Simulation summary

compound, symmetry, functional, result
Mg3In4Al, I4/mmm, r2SCAN, "ħω_p (intraband, unscreened) 8.52 eV; minimum unscreened plasma energy over polarizations 7.49 eV; lowest plasmon energy ħω_pl 11.78 eV; plasmonic FOM (−Re ε/Im ε) at 633 nm 1.7; percentage of solar radiation absorbed by an opaque slab 13 %; visible light transmission (VLT) through a 10 nm film 13 %"
GdCo2B2C, I4/mmm, r2SCAN, "ħω_p (intraband, unscreened) 3.15 eV; minimum unscreened plasma energy over polarizations 2.28 eV; lowest plasmon energy ħω_pl 18.86 eV; percentage of solar radiation absorbed by an opaque slab 43 %; visible light transmission (VLT) through a 10 nm film 19 %; width of the energy range where the principal components of Re ε differ in sign 0.00 eV"
Ti4NbN4, I4/m, r2SCAN, "ħω_p (intraband, unscreened) 3.74 eV; minimum unscreened plasma energy over polarizations 2.78 eV; lowest plasmon energy ħω_pl 15.91 eV; plasmonic FOM (−Re ε/Im ε) at 633 nm 0.32; percentage of solar radiation absorbed by an opaque slab 37 %; visible light transmission (VLT) through a 10 nm film 20 %"
Y2MnGaC, P4/mmm, r2SCAN, "ħω_p (intraband, unscreened) 3.35 eV; minimum unscreened plasma energy over polarizations 2.89 eV; lowest plasmon energy ħω_pl 14.24 eV; percentage of solar radiation absorbed by an opaque slab 49 %; visible light transmission (VLT) through a 10 nm film 25 %; width of the energy range where the principal components of Re ε differ in sign 0.00 eV"
Nb6PtAl, Pm-3, r2SCAN, "ħω_p (intraband, unscreened) 3.22 eV; lowest plasmon energy ħω_pl 21.08 eV; plasmonic FOM (−Re ε/Im ε) at 633 nm 0.24; percentage of solar radiation absorbed by an opaque slab 33 %; visible light transmission (VLT) through a 10 nm film 14 %; average imaginary part of the interband relative permittivity (800–2500 nm) 62"
Zr3PdPt2Zn2In, Amm2, r2SCAN, "ħω_p (intraband, unscreened) 3.44 eV; minimum unscreened plasma energy over polarizations 2.03 eV; lowest plasmon energy ħω_pl 13.50 eV; percentage of solar radiation absorbed by an opaque slab 44 %; visible light transmission (VLT) through a 10 nm film 19 %; width of the energy range where the principal components of Re ε differ in sign 0.00 eV"
LaY2AlN, P4/mmm, r2SCAN, "ħω_p (intraband, unscreened) 3.11 eV; minimum unscreened plasma energy over polarizations 2.99 eV; lowest plasmon energy ħω_pl 12.15 eV; interband absorption onset energy 0.34 eV; plasmonic FOM (−Re ε/Im ε) at 633 nm 0.12; percentage of solar radiation absorbed by an opaque slab 49 %"
Hf2ZrRu5B2, P4/mbm, r2SCAN, "ħω_p (intraband, unscreened) 3.45 eV; minimum unscreened plasma energy over polarizations 3.12 eV; lowest plasmon energy ħω_pl 14.80 eV; percentage of solar radiation absorbed by an opaque slab 48 %; visible light transmission (VLT) through a 10 nm film 19 %; width of the energy range where the principal components of Re ε differ in sign 0.00 eV"
La2Ag5Zn5, Pmmm, r2SCAN, "ħω_p (intraband, unscreened) 4.41 eV; minimum unscreened plasma energy over polarizations 3.42 eV; lowest plasmon energy ħω_pl 10.49 eV; plasmonic FOM (−Re ε/Im ε) at 633 nm 0.78; percentage of solar radiation absorbed by an opaque slab 31 %; visible light transmission (VLT) through a 10 nm film 33 %"
Mg3Ga4Al, Pmma, r2SCAN, "ħω_p (intraband, unscreened) 7.91 eV; minimum unscreened plasma energy over polarizations 7.55 eV; lowest plasmon energy ħω_pl 13.60 eV; plasmonic FOM (−Re ε/Im ε) at 633 nm 1.6; percentage of solar radiation absorbed by an opaque slab 13 %; visible light transmission (VLT) through a 10 nm film 13 %"
La3ZnIn2, P-3m1, r2SCAN, "ħω_p (intraband, unscreened) 2.63 eV; lowest plasmon energy ħω_pl 11.52 eV; plasmonic FOM (−Re ε/Im ε) at 633 nm 0.07; percentage of solar radiation absorbed by an opaque slab 41 %; visible light transmission (VLT) through a 10 nm film 20 %; width of the energy range where the principal components of Re ε differ in sign 0.00 eV"
Ti2Rh, I4/mmm, r2SCAN, "ħω_p (intraband, unscreened) 3.99 eV; minimum unscreened plasma energy over polarizations 3.24 eV; lowest plasmon energy ħω_pl 10.08 eV; percentage of solar radiation absorbed by an opaque slab 39 %; visible light transmission (VLT) through a 10 nm film 14 %; width of the energy range where the principal components of Re ε differ in sign 0.00 eV"
SrRhAgAs, P4/nmm, r2SCAN, "ħω_p (intraband, unscreened) 4.06 eV; minimum unscreened plasma energy over polarizations 2.38 eV; lowest plasmon energy ħω_pl 11.55 eV; plasmonic FOM (−Re ε/Im ε) at 633 nm 0.34; percentage of solar radiation absorbed by an opaque slab 43 %; visible light transmission (VLT) through a 10 nm film 41 %"
ScCo2GeC, Cmcm, r2SCAN, "ħω_p (intraband, unscreened) 3.08 eV; minimum unscreened plasma energy over polarizations 2.70 eV; lowest plasmon energy ħω_pl 8.78 eV; percentage of solar radiation absorbed by an opaque slab 49 %; visible light transmission (VLT) through a 10 nm film 25 %; width of the energy range where the principal components of Re ε differ in sign 0.00 eV"
La4PCl5, C2/m, r2SCAN+rVV10, "ħω_p (intraband, unscreened) 2.06 eV; minimum unscreened plasma energy over polarizations 0.70 eV; lowest plasmon energy ħω_pl 10.55 eV; plasmonic FOM (−Re ε/Im ε) at 633 nm 0.18; percentage of solar radiation absorbed by an opaque slab 63 %; visible light transmission (VLT) through a 10 nm film 71 %"
CaGa4Al, P6/mmm, r2SCAN, "ħω_p (intraband, unscreened) 7.63 eV; minimum unscreened plasma energy over polarizations 5.16 eV; lowest plasmon energy ħω_pl 13.60 eV; plasmonic FOM (−Re ε/Im ε) at 633 nm 0.71; percentage of solar radiation absorbed by an opaque slab 23 %; visible light transmission (VLT) through a 10 nm film 13 %"